DFT results

Calculations on hexagonal wurtzite AlN with a cation-site Si fraction of 4.17% and an anion-site C fraction of 4.17% (stress-free, one quasi-random Al46Si2C2N46 cell) with HSE06 yield an ε_⊥^S (static, E ⊥ c) of 7.89 and a static dielectric constant parallel to c at constant strain, ε_∥^S of 9.39.